Calculated properties

A surface Zn atom (bonded to 4 O, and to Cl of the adsorbate; 1.2 Å below the adsorbate-free surface's top heavy atom) beside reacted BCl3 (split into BCl (on O) and 2 × Cl (on Zn)) on hydroxylated wurtzite ZnO(0001), with 5.6 bridging OH per nm² (coverage 0.92 per nm²) was studied in r2SCAN+rVV10 (remark: the slab has an unscreened polarization field; other products may be lower), where its minimum bond distance r_min(Zn–O) equals 1.99 Å, its longest Zn–O bond equals 2.10 Å and its r(Zn_surf–Cl_ads) equals 2.61 Å.

Within r2SCAN+rVV10, a surface Zn atom (bonded to 3 O, and to 2 F of the adsorbate; 3.1 Å below the adsorbate-free surface's top heavy atom) beside reacted F2 (split into F (on Ga and Zn) and F (on Zn)) on bare non-crystalline InGaZnO4 (coverage 0.86 per nm²) (remark: one small patch, and a learned potential made the glass; other products may be lower) is found to have a minimum bond distance r_min(Zn–O) of 1.97 Å, a longest Zn–O bond of 2.18 Å, a smallest r(Zn–F) to the adsorbed species of 2.05 Å and a maximum Zn–F bond distance to the adsorbate of 2.10 Å.